Computed values

Formula & Symmetry & Case & Functional & Remark & on-site spring constant k_min of zinc in the most compliant direction [eV/Å²] & Zn self-force constant in the principal direction of intermediate stiffness [eV/Å²] & Maximum principal value of the onsite force-constant tensor Φii of the zinc atom [eV/Å²] \\
\hline
C & Fd-3m & Zn on C's site, neutral, 2 unpaired electrons & GGA-PBEsol & rough, as its spin state depends on the k-points & 23.2 & 23.2 & 40.5 \\